Computed values

With harmonic transition-state theory on RPBE//rev-vdW-DF2, we obtain for O–P bond cleavage in adsorbed PO, leaving O* and P*, on IrAl(110) with mixed Al/Ir termination a log10(k$_{f}$/s⁻¹) at 200 °C of 5.5, a log10(k$_{f}$/s⁻¹) at 300 °C of 6.8, a log10(k$_{f}$/s⁻¹) at 400 °C of 7.8 and a log10 of the site-normalized backward rate constant in s⁻¹ at unit coverages, 300 °C of 7.4.